the reaction Mo(CH2CHCH2)Cp(CO)2* → MoCp(CO)2* + CH2CHCH2* on Mo(110) precovered with 1.7 CH2CHCH2 per nm² (1.75 nm² cell) was studied in harmonic transition-state theory on optB88-vdW//rev-vdW-DF2 (remark: the same calculation in rev-vdW-DF2 missed its lab check on clean surfaces' barriers; may be too fast, as any rise to the separated fragments isn't counted), where its log10 of the reaction probability per collision from the gas (300 °C, if the layer doesn't block it) equals 0.0.

Within harmonic transition-state theory on optB88-vdW//rev-vdW-DF2, the reaction BH2F* → BHF* + H* on Ru(0001) (remark: the same calculation in rev-vdW-DF2 missed its lab check on barriers; a reactant or product has no intact minimum) is found to have a log10 of the reaction probability per collision from the gas (300 °C) of 0.0.

Within harmonic transition-state theory on optB88-vdW//rev-vdW-DF2, the decomposition of surface-bound C₂H₄ to surface-bound CH₂CH and H on Rh(111) with 4.0 coadsorbed CH per nm² (A = 1.01 nm²) (remark: the same calculation in rev-vdW-DF2 missed its lab check on clean surfaces' barriers; any barrier to entering the layer is left out) is found to have a log10 of the reaction probability per collision from the gas (300 °C, if the layer doesn't block it) of 0.0.